Calculated properties

LAK + Boltzmann transport with a constant mean free path run on ordered Na0.5Li2.5Sn2 [R3m, no. 160], after r2SCAN structural relaxation (remark: the same calculation in r2SCAN missed its lab check) finished: 295 K Hall concentration (unsigned, from the mean Hall coefficient) = 0.617 ×10²² cm⁻³, Hall mobility per nm of mean free path at 295 K = 2.86 cm2/V·s
LAK on r2SCAN geometries run on amorphous mixed oxide of indium, gallium and zinc in the atomic proportions 1:3:6, Zn atom (neighbours O at 1.96, 1.98, 2.01 and 2.05 Å; nearest metal Zn at 3.05 Å; 2.05 Å from the defect) at an O vacancy (charge +2; the missing O was bonded to 1 Ga and 3 Zn; nearest metals Zn at 2.1 Å, Zn at 2.4 Å, Ga at 2.5 Å, Ga at 2.9 Å and Zn at 3.2 Å) (remark: such values missed their lab check; a learned potential made the glass; the structure isn't a minimum in HSE06; includes a lasting rearrangement of the glass; the sign means little, as η is near 1) finished: zinc-67 quadrupolar coupling C_Q = -12.8 MHz, quadrupolar asymmetry = 0.99
LC-ωPBE-D3(BJ)/SMD//B3LYP-D4 with no outer waters run on the aqueous conversion of [CeF4(H2O)2]⁻ (distorted octahedral, doublet) to [CeF4(H2O)]⁻ (trigonal bipyramidal, doublet), balanced by liquid water (remark: not checked against measurements) finished: ΔG⦵ at 25 °C = -12.4 kJ/mol
ωB97X-D3(BJ) run on the product complex of the gas-phase ligand exchange NbI5 + AlH(CH3)2 → NbHI4 + Al(CH3)2I, singlet finished: distance between the Al and I atoms that become bonded in the reaction = 2.64 Å, MBO(Al–I) for the bond formed during the reaction = 0.61
PBEsol on HSE06 geometries run on diamond cubic Si [Fd-3m], Zn on Si's site next to interstitial O, charge -1, spin 1/2, about Cs symmetry, nucleus: Si with 4 Si at 2.35 to 2.36 Å, 7.27 Å from the atom with the most spin (remark: the isotropic part lacks core polarization) finished: ²⁹Si isotropic hyperfine coupling constant = -29.7 MHz, A_dip(²⁹Si) (A∥ = A_iso + 2A_dip) = -3.10 MHz
r²SCAN run on amorphous mixed oxide of indium, gallium and zinc in the atomic proportions 1:1:2, In atom (with a share of the trapped electrons; neighbours O at 2.12, 2.20, 2.35, 2.39 and 2.44 Å; nearest metal In at 2.74 Å; 2.7 Å from the defect) at interstitial H (charge -1; as a hydroxyl; nearest metals Ga at 2.4 Å, In at 2.7 Å, In at 2.8 Å, Zn at 3.0 Å and In at 3.0 Å) (remark: such values missed their lab check, which had only other elements; a learned potential made the glass; it may ionize in a larger cell; metals trap two of the electrons, and in HSE06 such forms are almost never as stable as charge +1; includes a lasting rearrangement of the glass) finished: nuclear quadrupole interaction constant C_Q(¹¹⁵In) = -311 MHz, quadrupolar asymmetry = 0.68
r²SCAN run on a-InGaZnO4 at a low density of 5.53 g/cm³, Zn atom (bonded to 4 O at 1.91 to 2.05 Å), melt-quench model no. 7, without defects (remark: such values missed their lab check; a learned potential made the glass) finished: zinc-67 quadrupolar coupling C_Q = 21.9 MHz, quadrupolar asymmetry = 0.28
ωB97X-D3(BJ) run on gaseous WHCl5⁻, doublet, anion of: pentachlorohydridotungsten finished: lowest Hirshfeld spin population (Nα − Nβ) on one Cl atom = 0.01, highest Cl Hirshfeld spin population = 0.07
r2SCAN on HSE06 geometries run on 4H-carborundum [P6_3mc, no. 186], H–Cl defect pair (H_i–Cl_C), 4H polytype, charge +1, spin 1/2, on the quasi-cubic site of C, about C1 symmetry, nucleus: C with 4 Si at 1.86 to 1.89 Å, 4.36 Å from the atom with the most spin finished: N↑ − N↓ in the atom's Voronoi cell = 0.016 electrons
r2SCAN on r2SCAN+rVV10 geometries run on hydroxylated w-ZnO(0001) with a bridging OH coverage of 5.6 nm⁻², Br atom (bonded to 2 Zn of the surface; accepting an H bond from O) of reacted HBr (split into Br (on Zn) and H (on O)), θ = 0.92 nm⁻² (remark: the slab has an unscreened polarization field; other products may be lower) finished: net Bader charge of the bromine atom in the ground state = -0.66 e, QTAIM charge of Br in the presence of the core hole, including the hole's charge = 0.05 e, gain in QTAIM electron population of the adsorbate due to the core hole (exaggerates the charge transfer) = 0.29
RPBE ΔSCF on r2SCAN+rVV10 geometries run on Ru(0001) (clean surface), surface Ru atom (bonded to 9 Ru, and to 2 C of the adsorbate; 0.1 Å above the adsorbate-free surface's top heavy atom) beside intact adsorbed hexafluoroacetylacetone (enol), θ = 0.99 nm⁻² (remark: its lab check passed, but had no case like this) finished: Ru 3d5/2 XPS peak position on a Fermi-referenced binding-energy scale calibrated with one measured line = 279.72 eV, Ru 3d5/2 core-level shift with respect to the substrate line = -0.28 eV
r2SCAN-D4//ωB97X-D3(BJ) run on Ti(O)H + H⁺ + 2e⁻ channel in the electron ionization of gas-phase Ti(O)H2 (remark: not checked against measurements) finished: 0 K thermochemical threshold energy = 16.35 eV
DD-r2SCAN run on α-quartz silicon dioxide [P3_221, no. 154], Mg dopant on a Si site (Mg_Si), net magnetization 1 μB (q = +1), 0 μB (q = 0) (remark: it has rearranged away from the named sites; the same atoms are lower as another defect; such barriers missed their lab check, and real ones can be far lower) finished: Marcus activation energy for hole capture by the defect in charge state 0 = 0.23 eV
optB88-vdW//r2SCAN+rVV10 run on clean (100) surface of TiN, reaction MoF6 → MoF5* + F*, cell footprint 1.16 nm² (remark: not checked against measurements; the path was followed in a higher electronic state) finished: energy of the adsorbed products relative to the separated reactants = -6.13 eV
ωB97M-V with measured sublimation enthalpies and rev-vdW-DF2's formation energy of the solid run on reaction 3 Ir(EtCp)(cod)(g) + 10 SiH3Cl(g) → Ir3Si5(s) + 3 cyclo[C(CHCH3)CHCHCHCH](g) + 3 CHCCCH(g) + 5 SiCl2(g) + 6 C2H2(g) + 51/2 H2(g), cod: 1,5-cyclooctadiene (remark: this method missed its lab check) finished: 298 K reaction enthalpy = 32.18 eV
transition-state theory on ωB97M-V//r2SCAN+rVV10 run on OH-terminated amorphous HfO2 (6.7 OH nm⁻²), reaction O-H* + HfI4 → O-HfI3* + HI at a full inhibitor layer of butylphosphonic acid (bound by BuPO3H2 + OH* → PC4H10O3* + H2O; 3.3 per nm²), less one molecule per cell,, 1.19 nm² periodic slab, gas held at 10 Pa (remark: not checked against measurements; from a constrained structure, not a true saddle; one patch of a glass that a learned potential made; the products lie above the transition state; with estimated vibrations) finished: log k (base 10, k in s⁻¹) for the surface reaction from the adsorbed state at 250 °C = 2.2
PBEsol + dilute-defect thermodynamics run on dipalladium silicide [P-62m, no. 189], Si excess of 0.2 at.% (remark: the same calculation in r2SCAN missed its lab check on diffusion in compounds; may not be converged with the cell's size; the crystal distorts easily, so it may depend on the cell) finished: effective activation energy for diffusion along c via the Pd antisite-vacancy pair at 300 °C (formation + migration) = 5.44 eV
LAK run on tantalum heminitride [P-3m1, no. 164], after r2SCAN structural relaxation finished: average Fermi velocity = 8.13 ×10⁵ m/s
RPBE//rev-vdW-DF2 run on MeCpH adsorbed on Si-terminated PtSi(011) (axes b < a < c), MeCpH: 1-methylcyclopentadiene (remark: the same calculation in rev-vdW-DF2 missed its lab check) finished: E_ads (negative if bound) = -1.01 eV, formation energy relative to CH4(g) and H2(g) = 6.12 eV
RPBE//rev-vdW-DF2 run on Mo(110) with adsorbed AlCl2 (remark: the same calculation in rev-vdW-DF2 missed its lab check; some starts fell apart, so it may be short-lived) finished: formation energy relative to Al(s), HCl(g) and H2(g) = -2.86 eV
RPBE//rev-vdW-DF2 run on Rh(111) with adsorbed RhF2 (remark: the same calculation in rev-vdW-DF2 missed its lab check) finished: formation energy relative to Rh(s), HF(g) and H2(g) = 1.37 eV
GGA-PBEsol run on gallium(III) nitride [P6_3mc, no. 186], wurtzite phase, under uniaxial tensile stress in the [2-1-10] direction (remark: not checked against measurements) finished: engineering tensile strain at peak stress = 25 %
r2SCAN+rVV10//rev-vdW-DF2 run on the reaction Al(N(CH3)2)2(Cp)* → Al(N(CH3)2)(Cp)* + N(CH3)2* on Al-terminated θ-CuAl2(001) (remark: the same calculation in rev-vdW-DF2 missed its lab check) finished: forward barrier Ea,fwd, referenced to the adsorbed reactant = 0.87 eV, transition-state level on the energy profile, with the gas-phase reactant as zero = -1.92 eV
r2SCAN + a Boltzmann size-effect model run on Heusler Cu2HfAl [Fm-3m], (111) top surface, current in that plane and perpendicular to [10-1], single crystal with fully diffuse surfaces (remark: not checked against measurements; its bulk resistivity comes from a calculation that missed its lab check) finished: electrical resistivity at T = 295 K for a square cross-section interconnect line with 5 nm width = 37.0 micro-ohm cm, electrical resistivity at T = 295 K for a square cross-section interconnect line with 10 nm width = 24.5 micro-ohm cm, electrical resistivity at T = 295 K for a square cross-section interconnect line with 20 nm width = 18.4 micro-ohm cm